DFT results

We ran r2SCAN+rVV10, quasi-harmonic to first order on Bi6WO12 in No. 148 and found that its coefficient of linear thermal expansion parallel to c at 300 K from DFT with the r2SCAN functional is 13.1 10⁻⁶/K.
When Hf2AsTe2 in No. 166 is calculated with r2SCAN+rVV10, quasi-harmonic to first order, the coefficient of linear thermal expansion parallel to c at 300 K from DFT with the r2SCAN functional is 10.0 10⁻⁶/K.